Calculated properties

r²SCAN+rVV10 run on Nd-Ni-Al compound Nd3Ni2Al5 [P4/mbm, tetragonal], (110) facet, no spin finished: electron work function = 2.96 eV
DFT-r2SCAN run on FeB-type titanium monosilicide, (210) facet finished: electron work function = 4.43 eV